1. Ga2O9Tb4 [No. 14]: DFT-r2SCAN rigidity modulus 66 GPa, E 167 GPa
2. CrTiNbO6 [P-421m]: r2SCAN+U (remark: the magnetic order is undecided) maximum atomic magnetic moment μ_max 2.43 μB, magnetic polarization J 0.36 T, E(lowest non-FM order) − E(FM) 0.0 meV per magnetic atom
3. Cu2FeInSe4 [No. 115]: DFT-r2SCAN volume per atom 22.8 Å³/atom
4. Hf3N2O3 [No. 166]: DFT-HSE06 total magnetic moment per atom 0.00 Bohr magnetons per atom
5. MnTi2O5 [C2/c]: DFT-r2SCAN (remark: without LO-TO splitting) ω_max(Γ) 742 1/cm
6. ScCuZnP2 [P3m1], temperature: 300: Boltzmann equation in r2SCAN (remark: without scattering by electrons) isotropic average of the lattice thermal conductivity at room temperature at the r2SCAN level 4.6 W m⁻¹ K⁻¹, smallest principal value of the lattice thermal conductivity tensor at room temperature from the Boltzmann transport equation with r²SCAN 3.08 W m⁻¹ K⁻¹, κL,max/κL,min at room temperature (r2SCAN, BTE) 1.74
7. C4Cr3Re2(10-17) surface [No. 160], no spin: DFT-r2SCAN surface energy per unit area 3.28 J/m2
8. CaLiMg4Pd [No. 63]: DFT-PBEsol formation enthalpy -0.28 eV per atom
9. Al4Co2Mn [No. 166]: DFT-r2SCAN density ρ 5.05 g cm⁻³, energy relative to competing phases 22 meV per atom, atomization energy per atom 4.27 eV per atom, D(EF) 0.33 per eV per atom
10. C12MgSi12(11-20) surface [No. 156]: DFT-r2SCAN ionization potential 5.15 eV
11. Mg6NbO8 [No. 65]: DFT-r2SCAN formation enthalpy -2.90 eV per atom
12. Mo3S4 [No. 148]: r2SCAN+rVV10 total magnetic moment per atom 0.00 Bohr magnetons per atom
13. triberyllium diphosphide [No. 198], temperature: 300, bands: hse06, carriers: electrons, doping: 19: r2SCAN's bands fitted to HSE06's (with spin-orbit coupling) Eg used (HSE06+SOC) 1.64 eV
14. Sb5Se8 [No. 216]: r2SCAN+rVV10 total magnetic moment per atom 0.00 Bohr magnetons per atom
15. C3Nb2Zr [No. 164]: r2SCAN with the coupling to phonons electronic heat capacity coefficient γel (r2SCAN functional) 6.80 mJ/(mol K²)
16. F14MgSiXe4 [No. 79]: DD-r2SCANH with spin-orbit coupling calculated electronic band gap 7.06 eV